First-principles data

Calculations on the (001) face of manganese oxide (Mn<sub>5</sub>O<sub>8</sub>) (space group C2/m, No. 12) with r²SCAN+U yield a γ<sub>surf</sub> of 1.2 J/m2. With r²SCAN, we obtain for the (210) face of cadmium selenide (CdSe) (space group Fm-3m, No. 225) a γ<sub>surf</sub> of 0.4 J/m2.